Simulation summary

Q: What does hybrid DFT (HSE06) give for an O vacancy with 2 N in place of 2 O beside it near the interface of amorphous HfO2 on amorphous In2O3 (1.3 Å into the amorphous In2O3 from interface 1) (remark: one site in one model; one charge is only metastable; the glass itself may hold the carrier; this method missed its lab check)?
A: The transition level above valence band of amorphous In2O3 (+2/+1) is 2.86 eV and the transition level above valence band of amorphous In2O3 (+2/0) is 2.27 eV.